DFT results

We ran vdW-DF3-opt1 on La3Sb (space group Pm-3m, cubic) and found that its N(E) within ~0.2 eV of EF is 1.197 states/eV per atom and its average electron speed at the Fermi level is 4.055 10⁵ m/s.

When Ge2V(100) surface (space group I4/mmm, tetragonal) (9.7 Å slab) is calculated with DFT-r2SCAN, the N(E) within ~0.2 eV of EF is 0.592 states/eV per atom.

We ran DFT-PBEsol on the (110) surface of TiMn2Al (space group Fm-3m) (4.2 Å film) (remark: doubtful) and found that its N(E) within ~0.2 eV of EF is 0.902 states/eV per atom, its spin polarization around the Fermi energy is -33.42 % and its largest local magnetic moment (spin contribution) is 2.172 μ_B.

We ran optB88-vdW on Ga2In4Sr3 (space group C2/m, monoclinic) and found that its N(E) within ~0.2 eV of EF is 0.401 states/eV per atom.

We ran r2SCAN+SOC on the (11-20) surface of NbTi2SiC4 (space group P3m1) (4.9 Å film) and found that its N(E) within ~0.2 eV of EF is 0.214 states/eV per atom.

When the (001) surface of Hf2Zr2Nb3N7 (space group C2/m) (14.0 Å film) is calculated with DFT-r2SCAN, the N(E) within ~0.2 eV of EF is 0.335 states/eV per atom.

When a thin (001)-oriented layer of InMg3Pd (about 9 Å thick, orientation given in the ordered crystal's axes, with aluminum in place of the outermost indium) is calculated with DFT-r2SCAN (remark: doubtful), the N(E) within ~0.2 eV of EF is 0.523 states/eV per atom.

We ran DFT-PBEsol on Ag4AuBa5(110) surface (space group P4/mmm, tetragonal) (11.3 Å slab) and found that its N(E) within ~0.2 eV of EF is 0.986 states/eV per atom.

When FeZr3(110) surface (space group P4/mmm, tetragonal) (6.8 Å slab) is calculated with DFT-PBEsol (remark: doubtful), the N(E) within ~0.2 eV of EF is 1.097 states/eV per atom and the largest local magnetic moment (spin contribution) is 0.746 μ_B.

We ran optB86b-vdW on Ag6AlIn (space group R-3, rhombohedral) and found that its N(E) within ~0.2 eV of EF is 0.239 states/eV per atom.

When Ag5Au(110) surface (space group P4/mmm, tetragonal) (8.2 Å slab) is calculated with AM05 (remark: doubtful), the N(E) within ~0.2 eV of EF is 0.293 states/eV per atom.

We ran optPBE-vdW on Co3Mo(100) surface (space group Pmmn, orthorhombic) (6.0 Å slab) and found that its N(E) within ~0.2 eV of EF is 1.073 states/eV per atom, its spin polarization around the Fermi energy is -41.64 % and its largest local magnetic moment (spin contribution) is 0.961 μ_B.

When IrSnSrZn (space group R3m, rhombohedral) is calculated with DFT-r2SCAN, the N(E) within ~0.2 eV of EF is 0.283 states/eV per atom and the average electron speed at the Fermi level is 6.240 10⁵ m/s.

We ran DFT-HSE06 on AuBaSc(100) surface (space group P4/nmm, tetragonal) (12.0 Å slab) and found that its N(E) within ~0.2 eV of EF is 0.974 states/eV per atom.

When Ir8Nb (space group I4/mmm, tetragonal) is calculated with TASK, the N(E) within ~0.2 eV of EF is 0.787 states/eV per atom.

We ran DFT-r2SCAN on Ag2In2Sn(100) surface (space group P4/mbm, tetragonal) (4.1 Å slab) (remark: doubtful) and found that its N(E) within ~0.2 eV of EF is 0.496 states/eV per atom.

We ran PBEsol+SOC on Ni3Rh (space group Pm-3m, cubic) and found that its N(E) within ~0.2 eV of EF is 1.721 states/eV per atom, its largest local magnetic moment (spin contribution) is 0.645 μ_B and its magnitude of the largest atomic orbital magnetic moment is 0.050 μ_B.

When AgCu3(001) surface (space group Imma, orthorhombic) (14.7 Å slab) is calculated with DFT-r2SCAN (remark: doubtful), the N(E) within ~0.2 eV of EF is 0.286 states/eV per atom.

When CaMgYZn(110) surface (space group F-43m, cubic) (7.8 Å slab) is calculated with DFT-PBEsol, the N(E) within ~0.2 eV of EF is 1.161 states/eV per atom.

When a two-dimensional (2D) nanosheet of HfS2SnTe2 (space group P2/m, monoclinic) (layer count 2) is calculated with r2SCAN+rVV10, the N(E) within ~0.2 eV of EF is 0.140 states/eV per atom.

We ran DFT-r2SCAN on CrSi (space group P4/nmm) and found that its N(E) within ~0.2 eV of EF is 0.343 states/eV per atom and its average electron speed at the Fermi level is 3.529 10⁵ m/s.

We ran r2SCAN+rVV10 on AlTaTi(10-10) surface (space group P63/mmc, hexagonal) (11.8 Å slab) and found that its N(E) within ~0.2 eV of EF is 0.683 states/eV per atom.

When the (11-20) surface of LaZnSi (space group P-6m2) (23.0 Å film) is calculated with rev-vdW-DF2, the N(E) within ~0.2 eV of EF is 0.843 states/eV per atom.

We ran r2SCAN+rVV10 on Cu2GaY2(100) surface (space group C2/c, monoclinic) (9.1 Å slab) and found that its N(E) within ~0.2 eV of EF is 0.802 states/eV per atom.

When MoPt5V4(110) surface (space group P4/mmm, tetragonal) (7.6 Å slab) is calculated with DFT-HSE06, the N(E) within ~0.2 eV of EF is 0.784 states/eV per atom.

We ran DFT-HSE06 on MoRuVW(110) surface (space group F-43m, cubic) (8.7 Å slab) and found that its N(E) within ~0.2 eV of EF is 0.639 states/eV per atom.

We ran HSE12s on Co3Ge3PdSi(010) surface (space group Cm, monoclinic) (8.9 Å slab) and found that its N(E) within ~0.2 eV of EF is 0.229 states/eV per atom.

When a thin (11-20)-oriented layer of O3Ti2 (~8 Å thick, outermost O replaced by S) is calculated with v2-sregTM, the N(E) within ~0.2 eV of EF is 0.477 states/eV per atom.

We ran WC on As2BaCrCu(100) surface (space group I-4m2, tetragonal) (8.1 Å slab) and found that its N(E) within ~0.2 eV of EF is 0.382 states/eV per atom, its spin polarization around the Fermi energy is 97.64 % and its largest local magnetic moment (spin contribution) is 3.555 μ_B.

We ran DFT-r2SCAN on Co2GeMn2Si(11-20) surface (space group P-6m2, hexagonal) (7.9 Å slab) and found that its N(E) within ~0.2 eV of EF is 0.632 states/eV per atom, its spin polarization around the Fermi energy is -14.18 % and its largest local magnetic moment (spin contribution) is 3.430 μ_B.

When Hf2N2Ti(001) surface (space group C2/m, monoclinic) (5.6 Å slab) is calculated with DFT-PBEsol, the N(E) within ~0.2 eV of EF is 0.788 states/eV per atom.

When Ag2In(001) surface (space group Cmcm, orthorhombic) (12.0 Å slab) is calculated with DFT-PBEsol, the N(E) within ~0.2 eV of EF is 0.288 states/eV per atom.